Calculated properties

Crystal	System	Theory	Magnitude of the imaginary vibrational frequency [1/cm]	Hirshfeld charge of the first reactant fragment [e]	N_α − N_β on the first reactant fragment
transition state of the gas-phase abstraction MoHCp(CO)3 + CH3 → MoCp(CO)3 + CH4	doublet path	ωB97X-D3(BJ)	156	-0.02	0.15